- InN(0001) surface with spectator H adatoms away from the reaction site, reaction Ga(C2H5)3(g) + NH2* → NH(Ga(C2H5)2)* + C2H6(g) (exchange with a surface group; the two bonds swap partners) at a surface In atom, H coverage of 3/4 monolayer, adjacent In-H group, surface supercell of 1.30 nm²: RPBE//r²SCAN+rVV10 (remark: not checked against measurements; a higher saddle may lie on the way; a lower path may exist; the saddle covers only a later part of the step; the surface rearranged as it relaxed) activation barrier (from the start of the path) 1.78 eV, transition-state energy (relative to the separated reactants) 0.86 eV